Formula; Case; Method; Remark; Thermochemical threshold at 0 K [eV]
AlF2⁺ + F + 2e⁻ channel in electron ionization of gaseous AlF3; -; CCSD(T)//ωB97X-D3(BJ); not checked against measurements; 15.32
gas-phase dissociative ionization e⁻ + MeCN → CMe + N⁺ + 2 e⁻; parent molecule: acetonitrile; r²SCAN-D4//ωB97X-D3(BJ); -; 23.82